Q: What does ωB97M-V//r2SCAN+rVV10 give for the reaction Cl* + BuSH → SBu* + HCl (BuSH = butanethiol) on chlorinated monoclinic HfO2(-111) surface with 2.3 terminal and 6.9 bridging Cl atoms per nm² (1.31 nm² cell) (remark: not checked against measurements; includes the strain of a crowded layer)?
A: The ΔE_rxn (separated reactants → adsorbed products) is 0.17 eV, the reaction energy including product desorption, relative to the separated reactants is 0.48 eV and the E_des of the gaseous product is 0.31 eV.

Q: What does transition-state theory on r2SCAN+rVV10 give for bis(diethylamino)silane adsorbed on amorphous SiO2 with 4.1 OH/nm² (1.45 nm² cell, gas at 10 Pa) (remark: not checked against measurements; one patch of a glass that a learned potential made; the reference surface relaxed to a lower form; the slab has a lower form)?
A: The log10 of the fractional coverage of physisorbed or chemisorbed intact molecules in equilibrium with the gas at 250 °C, not counting reactions is -5.0.

Task: estimate the r2SCAN result for Y_Ru in a-Ru50Ta50 (mean over sites) (remark: not checked against measurements; a learned potential made the glass; some hops end in hardly any well; only 2 sites gave a value; sites were chosen for an easy hop of the host's atom).
Answer: vacancy-mediated migration barrier into an adjacent Ru vacancy 0.09 eV

Task: estimate the RPBE//r2SCAN+rVV10 result for the ligand transfer F* + SiCl4 → Cl* + SiFCl3, which hands Cl to a top Ca atom (originally bonded to 7 F) on CaF2 (111) surface (1.52 nm² cell) (remark: not checked against measurements).
Answer: E_ads of the reactant prior to reaction (more negative = stronger binding) 0.70 eV, reaction energy at infinite separation of both reactants and products -0.45 eV, reaction energy with products still adsorbed, relative to the separated reactants -0.13 eV and desorption energy of the volatile product -0.32 eV

Q: What does r2SCAN+rVV10//rev-vdW-DF2 give for Al(CH3)3Cl(ads) → Al(CH3)2Cl(ads) + CH3(ads) on Al-terminated theta-CuAl2(001) (remark: this method puts whole depositions too far uphill)?
A: The ΔE of reaction with adsorbates at infinite separation is -0.56 eV.

Q: What does r2SCAN give for an O atom (bonded to 2 In and 1 Zn; 3.63 Å from the defect) at an O vacancy (charge +2; the missing O was bonded to 2 Ga and 3 Zn; nearest metals Zn at 2.1 Å, Ga at 2.2 Å, Zn at 2.4 Å, Zn at 2.4 Å and Ga at 2.8 Å) in low-density non-crystalline InGaZnO4 (mass density 5.53 g/cm³) (remark: not checked against measurements; a learned potential made the glass; includes a lasting rearrangement of the glass; without the cell's charged background, about 0.2 eV higher per unit of positive charge; with the core hole its sign may differ)?
A: The initial-state chemical shift of the O 1s binding energy from its mean in the defect-free film is -0.32 eV and the defect-induced initial-state shift in the O 1s binding energy of the same atom is 0.14 eV.

Q: What does transition-state theory on RPBE give for an isolated Cu adatom on Co(0001) whose top layer contains In at a fraction of 1/4 (remark: not checked against measurements; the added element's arrangement is assumed)?
A: The single-path hopping rate in the most favorable direction at 25 °C is 19000 s⁻¹, the single-path hopping rate in the most favorable direction at 100 °C is 800000 s⁻¹, the single-path hopping rate in the most favorable direction at 250 °C is 5.7e+07 s⁻¹ and the single-path hopping rate in the most favorable direction at 400 °C is 6e+08 s⁻¹.

Q: What does RPBE//rev-vdW-DF2 give for BCl_ads → B_ads + Cl_ads on the (111) surface of iridium (remark: not checked against measurements)?
A: The ΔE of reaction with adsorbates at infinite separation is 0.99 eV.

Task: estimate the LAK on r2SCAN geometries result for an O atom (bonded to 2 Ga and 1 Zn; 2.73 Å from the defect) at an O vacancy holding two H (charge 0; as two H on metals; the missing O was bonded to 2 Ga and 1 Zn; nearest metals Ga at 1.7 Å, Zn at 2.0 Å, Ga at 2.0 Å, Ga at 3.1 Å and In at 3.4 Å) in amorphous In-Ga-Zn oxide (In:Ga:Zn = 1:3:2) (remark: such values missed their lab check; a learned potential made the glass).
Answer: ¹⁷O QCC (C_Q) 4.29 MHz

Task: estimate the r2SCAN+rVV10 result for an inhibitor layer of 1,3-diisopropylimidazol-2-ylidene (bound by IiPr → C9H15N2* + ½ H2) on bare Ru(0001) (1.57 nm² cell) (remark: this method missed its lab check on layers' densities and losses).
Answer: saturation density of molecules, until sites are exhausted or further molecules bind over 2.0 eV more weakly than the first 1.9 molecules per nm²

Task: estimate the PBE0-D3(BJ)//ωB97X-D3(BJ) result for the Fe(PF3)2 + PF3 dissociation channel of the isolated Fe(PF3)3 molecule (remark: not checked against measurements).
Answer: bond dissociation energy at 0 K 1.65 eV

Q: What does r2SCAN give for an O atom (bonded to 2 In and 1 Ga; 2.85 Å from the defect) at an O vacancy holding one H (charge +1; as H on metal; the missing O was bonded to 4 In; nearest metals In at 2.0 Å, In at 2.1 Å, In at 2.2 Å, In at 2.8 Å and In at 3.7 Å) in a-In–Ga–Zn–O with cation ratio In:Ga:Zn = 4:1:1 (remark: not checked against measurements; a learned potential made the glass; without the cell's charged background, about 0.2 eV higher per unit of positive charge; with the core hole its sign may differ)?
A: The initial-state chemical shift of the O 1s binding energy from its mean in the defect-free film is 0.18 eV and the defect-induced initial-state shift in the O 1s binding energy of the same atom is 0.41 eV.